Simulation summary

(100) RuCuAl$_{4}$ surface in I422, t$_{film}$ = 9.0 Å by GGA-PBE → surface energy σ 1.59 J m⁻²
(010) ordered Ge$_{0.5}$Si$_{0.5}$O$_{2}$ surface in Cmmm, t$_{film}$ = 9.2 Å by HSE06@PBE → calculated VBM–CBM gap 3.74 eV
ordered MoS$_{1.75}$Se$_{0.25}$ in Cm by PBE+D2 (remark: doubtful: it includes the strain energy of another functional's geometry) → E$_{f}$ -0.88 eV atom⁻¹
Cs2CdHgBr6 in P-3m1 by r²SCAN0 (remark: doubtful: it includes the strain energy of another functional's geometry) → mixing enthalpy with respect to P63/mmc CsCdBr$_{3}$ and P63/mmc CsHgBr$_{3}$ -0.288 meV atom⁻¹
WIrO4 in P21/c, (001) surface, 7.8 Å film by r²SCAN → N(E) within ~0.2 eV of E$_{F}$ 0.435 states/eV per atom
Ca2Pd2Ge in Fdd2, (100) surface, 9.9 Å film by GGA-PBEsol → average nearest-neighbor distance 2.652 Å, geometric slab thickness excluding atomic radii 8.966 Å, shortest nearest-neighbor distance 2.430 Å
(010) oP10-iron tetraboride surface, t$_{film}$ = 10.5 Å by GGA-PBEsol (remark: doubtful) → surface energy σ 3.87 J m⁻²
ordered Al$_{0.75}$In$_{0.25}$Se in P1 by r²SCAN+D4 → volume 27.0 Å^3/atom
Bi$_{4}$Sb$_{2}$STe$_{8}$ in C2/m, ultrathin sheet, layer count 1 by HSE → EA 4.37 eV
HfZr$_{2}$NbN$_{4}$ in P$\bar{6}$m2, O incorporated on the N sublattice ($\mathrm{O_{N}}$) (next to 3 Nb and 3 Zr), 1 out of 16 by GGA-PBEsol → lattice constant a 3.089 Å, c 10.96 Å, average of the 6 shortest interatomic distances from the doping site 2.288 Å, change in cell volume per atom 0.162 %
GaAlNAs in P3m1 by GGA-PBEsol → volume 16.5 Å^3/atom
In$_{6}$Se$_{5}$S in Cm, ultrathin sheet, layer count 1 by PBE0@PBE (remark: doubtful) → ionization potential (IP) 6.88 eV